Calculated properties

Q: What does HSE06+MBD-FI (on r²SCAN+rVV10's structures) give for manganese(II) chloride (P$\bar{3}$m1, No. 164) (scheme: MBD-FI, parts: layers)?
A: The exfoliation energy E$_{exf}$ from HSE06 with the MBD-FI dispersion correction is 9.1 meV/Å².